With HSE06 (relaxed in HSE06), we obtain for Cl on O's site in amorphous In-Ga-Zn oxide (In:Ga:Zn = 4:1:1) (at an O site originally bonded to Ga at 2.00 Å, Zn at 2.07 Å, In at 2.27 Å, In at 2.30 Å) (remark: a learned potential made the glass; not checked against measurements; one site in one model) an energy of the oxygen vacancy filling reaction with half a molecule of Cl2 (defect charge +2 unfilled and +1 filled, Fermi level at the conduction band minimum, negative if favoured) of -1.16 eV.

With DD-PBE0, we obtain for N_O in amorphous In-Ga-Zn-O (In:Ga:Zn = 1:1:2) (nearest neighbors of the original O atom: Zn (1.98 Å), In (2.11 Å), Zn (2.13 Å), In (2.21 Å)) (remark: a learned potential made the glass; not checked against measurements, and a related check on crystals missed; one site in one model) an energy of the oxygen vacancy filling reaction with half a molecule of N2 (defect charge +2 unfilled and -1 filled, Fermi level at the conduction band minimum, negative if favoured) of -1.46 eV.

Calculations on substitutional F on the O site in amorphous Ga-Zn-O (Ga:Zn = 2:1) (average of 6 substituted O sites with 2 Ga and 1 Zn neighbors) with HSE06 (remark: a learned potential made the glass; not checked against measurements) yield an energy of the oxygen vacancy filling reaction with half a molecule of F2 (defect charge +2 unfilled and +1 filled, Fermi level at the conduction band minimum, negative if favoured) of -4.81 eV.